Simulation summary

Within DFT (r2SCAN), NiV2S4 in C2/m is found to have a C46 of 2.1 GPa.
Within DFT (r2SCAN), DyPdSn in Pnma is found to have a C44 of 42.5 GPa, a C55 of 43.0 GPa and a C66 of 38.6 GPa.
Within DFT (r2SCAN), Ni2Ho5Sb in I4/mcm, No. 140 is found to have a C11 of 98.6 GPa, a C12 of 59.3 GPa, a C13 of 58.7 GPa, a C33 of 84.6 GPa, a C44 of 38.4 GPa and a C66 of 24.9 GPa.
Within r²SCAN+rVV10, Mn2ZrTe4 in C2/m is found to have a C11 of 81.0 GPa, a C12 of 32.8 GPa, a C13 of 30.8 GPa, a C22 of 76.4 GPa, a C23 of 21.5 GPa and a C33 of 93.3 GPa.
Within r²SCAN+U, CoMg3O4 in Cmmm, No. 65 is found to have a C44 of 133 GPa, a C55 of 97.8 GPa and a C66 of 134 GPa.
Ga2InAs3 in Cc, No. 9 was studied in r²SCAN+rVV10, where its C46 equals -11.6 GPa.
NiZrSc in Pnma, No. 62 was studied in DFT (r2SCAN), where its C44 equals 46.8 GPa, its C55 equals 26.5 GPa and its C66 equals 48.5 GPa.
C13H10BrNO in P-1 was studied in r²SCAN+rVV10, where its C11 equals 25.4 GPa, its C12 equals 12.3 GPa, its C13 equals 6.2 GPa, its C22 equals 15.9 GPa, its C23 equals 5.4 GPa and its C33 equals 40.3 GPa.